Crystal, Symmetry, System, Theory, Result
Y2ZnSb4, P-4m2, "Bi substitutional on Sb (Bi(Sb)) (site 3 of 3), substituted fraction x = 1/16", r2SCAN, a 4.292 Å; c 10.08 Å; ⟨d⟩ from the doped site to its 2 NNs 2.728 Å; lattice volume change on a per-atom basis 0.463 %
MnAl4, -, "thin film exposing the (110) face, ~9 Å thick ({210} of the parent cubic lattice)", PBEsol, a 3.646 Å; lattice constant b 8.808 Å; mean NN distance 2.628 Å; thickness between the outermost atoms 7.741 Å
Hf6O, C2/m, "S substitutional on O (S(O)), substituted fraction x = 1/4", r2SCAN, a 5.584 Å; lattice constant b 9.683 Å; c 5.180 Å; ⟨d⟩ from the doped site to its 6 NNs 2.418 Å; lattice volume change on a per-atom basis 2.815 %
RhPt2CuAl8, P422, "Ga substituting for Al, 1 in 16", PBEsol, a 6.004 Å; c 5.182 Å; ⟨d⟩ from the doped site to its 15 NNs 2.997 Å; lattice volume change on a per-atom basis 0.083 %
BaLaSi2, P21/m, "Hf substituting for Ba, 1 in 8", r2SCAN, a 4.588 Å; lattice constant b 6.750 Å; c 7.747 Å; ⟨d⟩ from the doped site to its 6 NNs 3.004 Å; lattice volume change on a per-atom basis -2.061 %
α′-Ag3In, Pm-3m, "Ni substitutional on Ag (Ni(Ag)), Ni doping level: 4.17%", r2SCAN, a 4.167 Å; ⟨d⟩ from the doped site to its 12 NNs 2.887 Å; lattice volume change on a per-atom basis -1.329 %
SrMg6Ge2, P4/mmm, "Ga substitutional on Ge (Ga(Ge)), substituted fraction x = 1/8", r2SCAN, a 4.479 Å; c 10.37 Å; ⟨d⟩ from the doped site to its 5 NNs 2.718 Å; lattice volume change on a per-atom basis 0.123 %
Y4AsP2, P21/m, -, r2SCAN, a 3.991 Å; lattice constant b 13.26 Å; c 6.818 Å
Ba4GaTaO8, Cmmm, "Rb substitutional on Ba (Rb(Ba)) (site 1 of 2), Rb doping level: 8.33%", r2SCAN, a 5.743 Å; lattice constant b 13.33 Å; c 5.744 Å; ⟨d⟩ from the doped site to its 9 NNs 2.920 Å; lattice volume change on a per-atom basis 0.192 %
Ti5As2S, Pbam, -, r2SCAN, a 6.892 Å; lattice constant b 10.12 Å; c 3.585 Å; volumetric mass density 5.595 g/cm3; mean NN distance 2.436 Å; minimum atomic pair distance r_min 2.311 Å
Sn3O4, P21/c, "Te substituting for Sn (3-fold site), 1 in 12", r2SCAN+rVV10, a 8.103 Å; lattice constant b 4.848 Å; c 5.777 Å; ⟨d⟩ from the doped site to its 3 NNs 2.239 Å; lattice volume change on a per-atom basis -0.073 %
Sc3Zn2Ga, P-3m1, -, r2SCAN, a 4.710 Å; c 5.779 Å
Mg14NiSn, Amm2, -, r2SCAN, a 9.981 Å; lattice constant b 6.315 Å; c 10.79 Å
Sr2Hf3O8, C2/m, "Se substitutional on O (Se(O)) (site 2 of 3), substituted fraction x = 1/16", HSE06, a 12.27 Å; lattice constant b 6.626 Å; c 5.481 Å; ⟨d⟩ from the doped site to its 2 NNs 2.634 Å; lattice volume change on a per-atom basis 3.835 %
CsSnSbBr6, P312, -, PBEsol, a 7.434 Å; c 7.932 Å; volumetric mass density 3.730 g/cm3; mean NN distance 2.912 Å; minimum atomic pair distance r_min 2.808 Å
chalcopyrite zinc silicon arsenide, -, "Sb substitutional on As (Sb(As)), substituted fraction x = 1/16", r2SCAN, a 5.640 Å; c 10.97 Å; ⟨d⟩ from the doped site to its 4 NNs 2.550 Å; lattice volume change on a per-atom basis 1.633 %